Simulation summary

Formula & Symmetry & Case & Theory & Remark & Result & expt. \\
\hline
tetragonal ZrSiO4 & I41/amd & Ag dopant on a Zr site (Ag_{Zr}), 1 out of 6 & HSE06 & doubtful: the moment doesn't fit the electron count, so bands are partly filled on this k-mesh & calculated max. energy gap near EF 4.154 eV; calculated electronic gap between occupied and empty levels 0.000 eV; total spin magnetic moment of the cell 1.5 μ_B; maximum site-projected spin moment 0.216 μ_B & undoped ZrSiO4 (body-centred tetragonal, I41/amd): band gap 6.5 eV (approximate experimental value) \\
cubic CaSiO3 perovskite & - & Fe dopant on a Si site (Fe_{Si}), 1 out of 8 & r2SCAN & - & total spin magnetic moment of the cell 4 μ_B; maximum site-projected spin moment 3.363 μ_B & - \\
Al2VO5 & Cmcm & (001) surface, 9.6 Å film & r²SCAN+D3(BJ)-ATM & - & E_vac − E_CBM 4.51 eV & - \\
alpha-AgGaO2 & R-3m & Sb substituting for Ag, 1 in 7 & vdW-DF-cx & doubtful & total spin magnetic moment of the cell 0.399 μ_B; maximum site-projected spin moment 0.130 μ_B & - \\